Computed values

| Crystal | System | Theory | Remark | Result |
|---|---|---|---|---|
| amorphous ternary oxide containing indium and zinc in a mole ratio of 5 to 1 | O atom (bonded to 3 In and 1 Zn; 3.10 Å from the defect) at interstitial H (charge -1; as H on metal; nearest metals In at 1.9 Å, In at 2.0 Å, In at 2.2 Å, In at 3.2 Å and Zn at 3.3 Å) | DFT-r2SCAN | such values missed their lab check; a learned potential made the glass; usually not the lowest form at this charge | quadrupole coupling C_Q of ¹⁷O -1.74 MHz; field-gradient asymmetry η 0.37 |
| a-InGaZnO4 at a low density of 4.75 g/cm³ | O atom (bonded to 1 Ga and 2 Zn; 3.88 Å from the defect) at an O vacancy holding one H (charge +1; as H on metal; the missing O was bonded to 2 In and 1 Ga; nearest metals Ga at 1.8 Å, In at 2.3 Å, In at 2.7 Å, Zn at 3.2 Å and In at 3.5 Å) | HSE06 on r²SCAN geometries | such values missed their lab check; a learned potential made the glass | quadrupole coupling C_Q of ¹⁷O 3.87 MHz |
| amorphous ternary oxide containing indium and zinc in a mole ratio of 2 to 1 | O atom (bonded to 2 In and 2 Zn; 3.09 Å from the defect) at an O vacancy holding one H (charge +1; as H on metal; the missing O was bonded to 2 In and 2 Zn; nearest metals In at 2.1 Å, Zn at 2.2 Å, Zn at 2.6 Å, In at 2.6 Å and Zn at 3.3 Å) | HSE06 on r²SCAN geometries | such values missed their lab check; a learned potential made the glass | quadrupole coupling C_Q of ¹⁷O -2.14 MHz |
| amorphous ternary oxide containing indium and zinc in a mole ratio of 1 to 5 | O atom (bonded to 1 In and 3 Zn; 3.15 Å from the defect) at interstitial H (charge -1; as H on metal; nearest metals Zn at 1.6 Å, Zn at 1.7 Å, Zn at 2.4 Å, Zn at 2.6 Å and Zn at 3.1 Å) | HSE06 on r²SCAN geometries | such values missed their lab check; a learned potential made the glass; usually not the lowest form at this charge | quadrupole coupling C_Q of ¹⁷O 2.34 MHz |